| Crystal | System | Method | Remark | Result |
|---|---|---|---|---|
| (101) face of alpha-cristobalite SiO<sub>2</sub> carrying 4.9 hydroxyls per square nanometre as single silanols | C atom (in C12H15Hf; bonded to H, 2 C and Hf; one of 8 alike) of the adsorbed product of the step O-Hf(MeCp)2(OMe)* → O-HfH(MeCp)2* + H2C=O (earlier: Hf(MeCp)2Me(OMe) binds at O-H and loses Me as CH4), coverage 0.61 per nm² | r2SCAN ΔSCF on r2SCAN+rVV10 geometries | its lab check passed, but had no case like this; the product may have lower forms | core-level C 1s binding energy (from the vacuum level of the adsorbate-free surface, calibrated to one measured line) 290.20 eV |
| gaseous dimanganese decacarbonyl (Mn2(CO)10) | C atom (bonded to O and Mn; one of 10 alike), isolated molecule | RPBE ΔSCF on r2SCAN+rVV10 geometries | its lab check passed, but lacked some of these elements | core-level C 1s binding energy (from the vacuum level, calibrated to one measured line) 293.23 eV; core-level C 1s binding-energy shift (relative to C bonded to 4 H in gaseous CH4) 2.39 eV |
| Si(100)-p(2×2) (clean, buckled dimers) | C atom (in C2H6N; bonded to 3 H and N; 2.1 Å above the adsorbate-free surface's top heavy atom) of reacted Sn(NMe2)4 (split into C6H18N3Sn (on Si) and C2H6N (on Si)), coverage 0.85 per nm² | PBEsol ΔSCF on r2SCAN+rVV10 geometries | its lab check passed, but had no case like this; other products may be lower | core-level C 1s binding energy (from the vacuum level of the adsorbate-free surface, calibrated to one measured line) 290.87 eV |
| gaseous N,N'-dimethyl-2,4-pentanediimine (enamine) (Hnacnac) | C atom (bonded to H and 2 C), isolated molecule | RPBE ΔSCF on r2SCAN+rVV10 geometries | - | core-level C 1s binding energy (from the vacuum level, calibrated to one measured line) 288.86 eV; core-level C 1s binding-energy shift (relative to C bonded to 4 H in gaseous CH4) -1.98 eV |
| Mo(110) with half a monolayer of O adsorbed at three-fold hollows in a (2×1) pattern | C atom (in C8H8O2Ru; bonded to O and Ru, and to 3 Mo of the surface) of reacted tricarbonyl(1,3-cyclohexadiene)ruthenium (split into C8H8O2Ru (on Mo and O) and CO (on Mo)), coverage 0.89 per nm² | RPBE ΔSCF on r2SCAN+rVV10 geometries | its lab check passed, but had no case like this; other products may be lower | core-level C 1s binding energy (from the Fermi level, calibrated to one measured line) 285.25 eV |
| hydroxylated monoclinic HfO2(-111), with 2.3 terminal OH and 2.3 bridging OH per nm² | C atom (bonded to H, 2 C and Zr; one of 5 alike) of intact adsorbed ZrCp(NMe2)3, coverage 0.76 per nm² | HSE06 ΔSCF on r2SCAN+rVV10 geometries | its lab check passed, but had no case like this | core-level C 1s binding energy (from the vacuum level of the adsorbate-free surface, calibrated to one measured line) 290.13 eV |
| gaseous dichlorobis(cyclopentadienyl)zirconium (ZrCp2Cl2) | C atom (bonded to H, 2 C and Zr; one of 10 alike), isolated molecule | HSE06 ΔSCF on r2SCAN+rVV10 geometries | its lab check passed, but lacked some of these elements | core-level C 1s binding energy (from the vacuum level, calibrated to one measured line) 290.60 eV; core-level C 1s binding-energy shift (relative to C bonded to 4 H in gaseous CH4) -0.24 eV |
| clean MgO(100) slab | C atom (in C5H7O2; bonded to H and 2 C) of reacted acetylacetone (enol) (split into C5H7O2 (on Mg) and H (on O)), coverage 0.71 per nm² | r2SCAN ΔSCF on r2SCAN+rVV10 geometries | other products may be lower | core-level C 1s binding energy (from the vacuum level of the adsorbate-free surface, calibrated to one measured line) 288.36 eV |
| OH-terminated m-ZrO<sub>2</sub>(-111) (4.5 bridging OH nm⁻²) | C atom (in C4H9S; bonded to 2 H, C and S) of reacted BuSH (split into C4H9S (on Zr) and H (on O)), coverage 0.75 per nm² | HSE06 ΔSCF on r2SCAN+rVV10 geometries | its lab check passed, but had no case like this; other products may be lower | core-level C 1s binding energy (from the vacuum level of the adsorbate-free surface, calibrated to one measured line) 289.37 eV |
| Ru(0001), with a quarter layer of O in hcp hollows (2×2) | C atom (in CO; bonded to O, and to Ru of the surface) of the adsorbed product of the step Ru(dmbd)(CO)3 → Ru(dmbd)(CO)2* + CO* (dmbd = 2,3-dimethylbutadiene), coverage 0.99 per nm² | r2SCAN ΔSCF on r2SCAN+rVV10 geometries | its lab check passed, but had no case like this; the product may have lower forms | core-level C 1s binding energy (from the Fermi level, calibrated to one measured line) 285.58 eV |
| clean C54-TiSi<sub>2</sub>(001) | C atom (in C3H9Pt; bonded to 3 H and Pt) of reacted Pt(MeCp)Me3 (split into C3H9Pt (on Si and Ti) and C6H7 (on Ti)), coverage 0.64 per nm² | PBEsol ΔSCF on r2SCAN+rVV10 geometries | its lab check passed, but had no case like this; the thin slab distorts; the surface is metastable, as it has a lower form; other products may be lower | core-level C 1s binding energy (from the Fermi level, calibrated to one measured line) 283.84 eV |
| clean Ir(111) | C atom (in C9H15Pt; bonded to 3 C and Pt) of the adsorbed product of the step Pt(MeCp)Me3 → C9H15Pt* + H* (Pt(MeCp)Me3 dissociates at a C-H bond of the ring's methyl), coverage 0.98 per nm² | PBEsol ΔSCF on r2SCAN+rVV10 geometries | its lab check passed, but had no case like this; the product may have lower forms | core-level C 1s binding energy (from the Fermi level, calibrated to one measured line) 285.14 eV |
| bare NiSi(010), in the setting Pnma, whose b is the shortest axis | C atom (in CO; bonded to O, and to Ni of the surface) of reacted Cr(CO)6 (split into C5CrO5 (on Ni and Si) and CO (on Ni)), coverage 0.89 per nm² | RPBE ΔSCF on r2SCAN+rVV10 geometries | its lab check passed, but had no case like this; the thin slab distorts; the surface is metastable, as it has a lower form; other products may be lower | core-level C 1s binding energy (from the Fermi level, calibrated to one measured line) 285.95 eV |
| clean TiN(100) slab | C atom (bonded to H, N and 2 C; one of 2 alike) of intact adsorbed SiH3(NiPr2), coverage 0.86 per nm² | r2SCAN ΔSCF on r2SCAN+rVV10 geometries | its lab check passed, but had no case like this; the hole is probably overscreened in this small cell | core-level C 1s binding energy (from the Fermi level, calibrated to one measured line) 286.78 eV |
| clean Cu(111) | C atom (bonded to 3 F, and to Cu of the surface) of intact adsorbed CF3, coverage 1.14 per nm² | RPBE ΔSCF on r2SCAN+rVV10 geometries | its lab check passed, but had no case like this | core-level C 1s binding energy (from the Fermi level, calibrated to one measured line) 288.93 eV |
| amorphous Al<sub>2</sub>O<sub>3</sub> bearing 7.2 OH groups per square nanometer | C atom (bonded to 3 H and N; one of 3 alike) of intact adsorbed NMe3, coverage 0.90 per nm² | r2SCAN ΔSCF on r2SCAN+rVV10 geometries | one small patch, and a learned potential made the glass; the surface is metastable, as it has a lower form | core-level C 1s binding energy (from the vacuum level of the adsorbate-free surface, calibrated to one measured line) 291.18 eV |